{"formula": "MnScGe", "sg": "I4/mmm", "case": "(001) surface plane, 6.7 Å slab", "xc": "PBEsol", "mean distance to the nearest neighbour [Å]": 2.567, "distance between the film's outermost nuclei [Å]": 4.138, "shortest distance between two atoms [Å]": 2.496}
{"formula": "Ga2InAu4", "sg": "R-3m", "case": "(10-11) surface plane, 7.3 Å slab", "xc": "r2SCAN", "mean distance to the nearest neighbour [Å]": 2.616, "distance between the film's outermost nuclei [Å]": 5.450, "shortest distance between two atoms [Å]": 2.519}
{"formula": "Pd4CuSn", "sg": "C2/m", "case": "(010) surface, 12.9 Å film", "xc": "r2SCAN", "mean distance to the nearest neighbour [Å]": 2.700, "distance between the film's outermost nuclei [Å]": 11.37, "shortest distance between two atoms [Å]": 2.674}
{"formula": "InAu3", "case": "(001) thin film, thickness of about 10 Å, with substitution of the outermost In by Al", "xc": "PBEsol", "mean distance to the nearest neighbour [Å]": 2.743, "height between the outermost atoms [Å]": 7.998, "distance from a replaced site to the nearest atom of the rest of the film [Å]": 2.641}
{"formula": "Zn2Au3Ti", "sg": "P4/mmm", "case": "(110) surface plane, 6.5 Å slab", "xc": "r2SCAN", "mean distance to the nearest neighbour [Å]": 2.706, "distance between the film's outermost nuclei [Å]": 4.613, "shortest distance between two atoms [Å]": 2.657}
{"formula": "RhTiSi", "case": "(100) thin film, thickness of about 12 Å, with substitution of the outermost Ti by Hf", "xc": "PBEsol", "mean distance to the nearest neighbour [Å]": 2.441, "height between the outermost atoms [Å]": 11.66, "distance from a replaced site to the nearest atom of the rest of the film [Å]": 2.642}
{"formula": "strontium orthovanadate", "sg": "C2", "case": "(100) surface plane, 4.4 Å slab", "xc": "PBEsol", "mean distance to the nearest neighbour [Å]": 1.895, "distance between the film's outermost nuclei [Å]": 4.263, "shortest distance between two atoms [Å]": 1.677}
{"formula": "TlGeSbBr6", "sg": "P312", "case": "(11-20) surface, 3.6 Å film", "xc": "HSE06", "mean distance to the nearest neighbour [Å]": 2.576, "distance between the film's outermost nuclei [Å]": 3.194, "shortest distance between two atoms [Å]": 2.362}
{"formula": "SnPb3Se2Te2", "sg": "Cm", "case": "(010) surface plane, 11.0 Å slab", "xc": "HSE06", "mean distance to the nearest neighbour [Å]": 2.857, "distance between the film's outermost nuclei [Å]": 9.122, "shortest distance between two atoms [Å]": 2.691}
{"formula": "chalcopyrite silver gallium sulfide", "sg": "I-42d", "case": "(110) surface plane, 4.0 Å slab", "xc": "PBEsol", "mean distance to the nearest neighbour [Å]": 2.264, "distance between the film's outermost nuclei [Å]": 3.078, "shortest distance between two atoms [Å]": 2.206}
{"formula": "MnAs2F12", "sg": "P-1", "case": "2D form, 2 monolayers", "xc": "r2SCAN+rVV10", "mean distance to the nearest neighbour [Å]": 1.764, "height between the outermost atoms [Å]": 14.92, "mean spacing of the layers [Å]": 7.983}
{"formula": "HgP2", "sg": "P43212", "case": "(001) surface, 19.6 Å film", "xc": "HSE06", "mean distance to the nearest neighbour [Å]": 2.283, "distance between the film's outermost nuclei [Å]": 17.53, "shortest distance between two atoms [Å]": 2.172}
{"formula": "hafnium digermanide", "sg": "P6222", "case": "(0001) surface plane, 21.0 Å slab", "xc": "r2SCAN", "mean distance to the nearest neighbour [Å]": 2.739, "distance between the film's outermost nuclei [Å]": 18.68, "shortest distance between two atoms [Å]": 2.708}
{"formula": "NdCuAl3", "sg": "I4mm", "case": "(100) surface, 6.3 Å film", "xc": "PBEsol", "mean distance to the nearest neighbour [Å]": 2.559, "distance between the film's outermost nuclei [Å]": 4.429, "shortest distance between two atoms [Å]": 2.314}
{"formula": "La2AuP2O", "sg": "C2/m", "case": "(110) surface, 8.0 Å film", "xc": "r2SCAN", "mean distance to the nearest neighbour [Å]": 2.328, "distance between the film's outermost nuclei [Å]": 6.622, "shortest distance between two atoms [Å]": 2.176}
{"formula": "Mg2Pd5Al", "sg": "Pbam", "case": "(100) surface, 8.1 Å film", "xc": "r2SCAN", "mean distance to the nearest neighbour [Å]": 2.563, "distance between the film's outermost nuclei [Å]": 7.111, "shortest distance between two atoms [Å]": 2.488}